N-doped amorphous Ga-Zn-O (one N_O, Ga:Zn = 5:1), O site, d(O–Ga) = 1.81, 1.84 Å and d(O–Zn) = 2.08 Å in the pristine structure, EF = E_CBM, chemical potentials from ½N₂ and ½O₂ | r2SCAN meta-GGA (remark: a learned potential made the glass; not checked against measurements, and a related check on crystals missed; a single hole may be bound too weakly; one site in one model) | E_form, charge state 0 4.62 eV
the gas-phase dissociation BOI → BO + I | B2GP-PLYP-D3(BJ)//ωB97X-D3(BJ) (remark: not checked against measurements) | BDE(0 K) 3.59 eV
the reaction CH3C(O)NC* → CH2C(O)NC* + H* on Ru(10-15) | r2SCAN+rVV10//rev-vdW-DF2 (remark: the same calculation in rev-vdW-DF2 missed its lab check) | Ea from the adsorbed reactant 0.34 eV
bulk AlF₃ crystal (R-3c), etch reaction AlF3(s) + TMEDA(g) → AlF3(TMEDA)(g) (TMEDA = tetramethylethylenediamine) | ωB97M-V//r2SCAN+rVV10 (remark: only r2SCAN+rVV10 has a lab check's verdict) | overall reaction energy, normalized per atom removed 1.01 eV
OH-terminated α-quartz SiO₂(0001) with 9.7 OH nm⁻² as geminal silanols, N atom (in C11H25HfN3; bonded to 2 C and Hf) of reacted HfCp(NMe2)3 (turned into C11H25HfN3 (with H2 from the slab, on O)), adsorbed at a surface density of 0.70 × 10¹⁴ per cm² | r2SCAN+rVV10 (remark: other products may be lower) | smallest bond length d(N–C) 1.45 angstrom | distance from N to its farthest bonded C neighbor 1.46 angstrom | bond distance R(N–Hf) 2.07 angstrom | vertical offset Δz from the highest non-H atom of the pre-adsorption surface 3.9 angstrom
B20 CoSi(001) / 4 atomic planes of hcp Ru(0001) / B20 CoSi(001) junction, bottom-up layer order, 5:15:5 surface meshes in the common cell, largest strain 1.7%, in-plane misorientation of close-packed rows 3° between layers 1 and 2 and 3° between layers 2 and 3 | r2SCAN meta-GGA (remark: an idealized interface) | interlayer spacing (between the Ru and the upper CoSi) 2.33 Å | closest Ru–Si contact between the ruthenium layer and the CoSi above it 2.30 angstrom | closest Ru–Co contact between the ruthenium layer and the CoSi above it 2.32 angstrom
pair of neutral Mg and Sn atoms in vacuum, spin-polarized (unrestricted), lowest state found | scalar-relativistic r2SCAN | Nα − Nβ at R = 0.2 Å 2 | Nα − Nβ at R = 0.25 Å 2 | Nα − Nβ at R = 0.3 Å 2 | Nα − Nβ at R = 0.35 Å 0.00 | Nα − Nβ at R = 0.4 Å 0.00 | Nα − Nβ at R = 0.45 Å 0.00
LiPd (No. 187) | PBEsol + Boltzmann transport with electron-phonon scattering (remark: the same calculation in r2SCAN missed its lab check on Hall coefficients for a constant mean free path; so anisotropic that a polycrystal's value can lie far from the mean) | weak-field ordinary Hall coefficient at 295 K with the magnetic field along the a axis -1.48 ×10⁻¹⁰ m³/C | low-field ordinary Hall coeff. (295 K, B ∥ c, n-type negative) -0.318 ×10⁻¹⁰ m³/C | ordinary Hall effect (OHE) coefficient averaged over orientations at 295 K (weak field, negative for electrons) -1.10 ×10⁻¹⁰ m³/C | lattice-scattering-limited Hall mobility at 295 K based on averages over directions 31 cm² V⁻¹ s⁻¹
Σ5 (310)[001] symmetric tilt CSL boundary of an L1_2 Al₃Sc bicrystal with carbon in interstitial boundary sites, solute coverage 0.95 atoms/nm² | r2SCAN meta-GGA | min. C-Al interatomic distance, d_min 2.04 angstrom | min. C-Sc interatomic distance, d_min 2.20 angstrom | solute-induced expansion normal to the boundary (relative to the clean boundary) 0.01 angstrom
gas-phase H-loss channel [SnH₂(NH₃)]⁺ → [SnH(NH₃)]⁺ + H | ωB97M-V//ωB97X-D3(BJ) (remark: not checked against measurements) | D(0 K) 1.56 eV
pair of neutral Y and Nb atoms in vacuum, collision: head-on, energy: CM frame, electronic state: lowest found | scalar-relativistic ωB97M-V (remark: not checked against measurements) | internuclear separation at closest approach for E = 1000 eV 0.652 angstrom | internuclear separation at closest approach for E = 3000 eV 0.4659 angstrom
perovskite PbHfO3, stress-free, space group R3c, pseudocubic axes a ≤ b ≤ c | GGA-PBEsol (remark: the same calculation in r2SCAN+rVV10 missed its lab check; the cell is polar, so this may be a frozen ferroelectric's response) | polar soft-mode frequency ωSM along a 53 cm^-1 | soft phonon frequency for polarization along b 53 cm^-1 | frequency of the soft mode polarized along c 53 cm^-1 | soft-mode fraction of the ionic dielectric tensor component ε_ion,aa 0.31 | fraction of the b-axis ionic permittivity due to the soft mode 0.31 | proportion of the ionic dielectric response along c arising from the soft phonon 0.32
F/Si(100)-(2×1) (atomic adsorption, each dimer precovered with one NH₂ and one H, all NH₂ on one side of the row), adsorbate surface density 0.85 × 10¹⁸ m⁻² | RPBE-D3//r2SCAN+rVV10 (remark: not checked against measurements; a bond of the surface opens) | adsorption energy E_ads (negative = exothermic) -3.76 eV | adsorption energy referenced to half a gas-phase F₂ molecule -2.78 eV
wurtzite ZnO (P63mc), In on Zn's site, charge +1, atom: Zn with 4 O at 1.95 to 2.02 Å, 3.3 Å from the defect | r2SCAN ΔSCF (remark: such values missed their lab check, which had only other elements) | ΔEB(Zn 2p) relative to the perfect crystal 0.50 eV | initial-state Zn 2p binding-energy shift with respect to the pristine crystal 0.51 eV | ΔEB(Zn 2p) due to final-state effects (vs. the pristine host) -0.01 eV
two-layer heterojunction with PtS₂ above and polar α-In₂Se₃ below, (2×2)/(√3×√3)R30° supercell, polar layer strained to match, polarization pointing away from PtS₂ on its octahedral side | r2SCAN+rVV10 (remark: not checked against measurements) | calculated band-gap energy 0.94 eV
antipolar orthorhombic (Pbca) Hf0.5Zr0.5O2, clamped to the polar phase's (111) plane at +2% biaxial strain, in its own lowest orientation, one quasi-random Hf16Zr16O64 cell | r2SCAN meta-GGA (remark: not checked against measurements) | calculated band-gap energy 4.35 eV